Calculated properties

LAK with a full core hole on r2SCAN geometries predicts that an O atom (neighbours Ga at 1.91 Å (which has 4 O), Zn at 2.01 Å (4 O), Zn at 2.02 Å (4 O), In at 2.47 Å (6 O)) in amorphous In-Ga-Zn-O (In:Ga:Zn = 3:1:1) (no defects, quench #1, broadening = 1 eV, energy calibrated to expt. ZnO peak) (remark: such values missed their lab check; a learned potential made the glass) has an onset of the O K-edge absorption (where the cross-section reaches 0.25 Mb) of 532.05 eV, a centroid of the O K-edge absorption (over 528 to 548 eV) of 538.26 eV, a peak energy of the O K-edge absorption (1st of 3 peaks) of 534.3 eV, a peak energy of the O K-edge absorption (2nd of 3 peaks) of 536.0 eV and a peak energy of the O K-edge absorption (3rd of 3 peaks) of 540.5 eV.
r2SCAN+rVV10 predicts that the SiH3(NiPr2)/β-Si3N4(0001) adsorption system with site densities of 6.0 per nm² for OH and 6.0 per nm² for NH (molecular adsorption, coverage 0.67 nm⁻²) (remark: the surface is metastable, as it has a lower form) has a shortest hydrogen bond (O-H···N, from the surface's H to the acceptor) of 1.73 Å, a largest change in Si-N bond length on adsorption of 0.036 Å and a largest change in C-N bond length on adsorption of 0.023 Å.
r2SCAN ΔSCF on r2SCAN+rVV10 geometries gives a surface In atom (bonded to 3 O, and to F of the adsorbate; 0.7 Å below the adsorbate-free surface's top heavy atom) beside reacted NF3 (split into NO (with O from the slab, on O), F (on In and Zn) and 2 × F (on Ga)) on clean surface of InGaZnO4 in the amorphous phase (at a coverage of 0.86/nm²) (remark: its lab check passed, but had no case like this; one small patch, and a learned potential made the glass; its calibration, in a metal, may not carry over; other products may be lower) a core-level In 3d5/2 binding energy (from the vacuum level of the adsorbate-free surface, calibrated to one measured line) of 451.24 eV.
r2SCAN+rVV10 gives a Fe interstitial (Fe_i) in 2H-moly disulfide a Bader charge of the Fe atom (defect charge +2) of 1.18 e, a Bader charge of the Fe atom (defect charge +1) of 0.84 e, a Bader charge of the Fe atom (defect charge 0) of 0.72 e, a Bader charge of the Fe atom (defect charge -1) of 0.61 e and a Bader charge of the Fe atom (defect charge -2) of 0.52 e.
ωB97M-V/SMD//B3LYP-D4 with 12 explicit outer waters predicts that [MoOF6]²⁻(aq) (spin singlet, pentagonal-bipyramidal coordination) has a total intrinsic atomic orbital charge on the outer waters of -0.34 e.
r2SCAN molecular dynamics predicts that the recoil ejection of O from the surface of initially adsorbate-free Ru(0001) slab with O added at an areal density of 4.0 nm⁻² (PKA: outermost O with 3 O–Ru bonds to the surface, direction: outward normal, cell: 0.76 nm², temperature: 0 K) (remark: not checked against measurements) has an outward kinetic energy left to the O once it has escaped (estimated after a recoil of 6.472 eV) of 0.19 eV and an outward kinetic energy left to the O once it has escaped (estimated after a recoil of 8.888 eV) of 2.65 eV.
r2SCAN+rVV10//rev-vdW-DF2 gives the elementary step CH3CO* + * → CH3C* + O* on Rh(211) (remark: the same calculation in rev-vdW-DF2 missed its lab check; the slab's lower magnetic state isn't used) an activation barrier from the adsorbed reactant of 0.79 eV.
r²SCAN gives a Ta interstitial (Ta_i) in diamond cubic elemental silicon [Fd-3m] a distance from the Ta atom to its nearest neighbour, Si (charge +2) of 2.48 Å, a distance from the Ta atom to its nearest neighbour, Si (charge 0) of 2.41 Å and a distance from the Ta atom to its nearest neighbour, Si (charge -1) of 2.41 Å.